Simulation summary

Formula; Space group; Theory; Density ρ [g cm⁻³]; Mean NN distance [Å]; a-axis lattice constant [Å]; Cell parameter along the c axis [Å]; Average of the 12 shortest interatomic distances from the Co site [Å]
Mg2Co3As; R-3m; DFT (r2SCAN); 6.192; 2.501; 4.973; 11.28; 2.634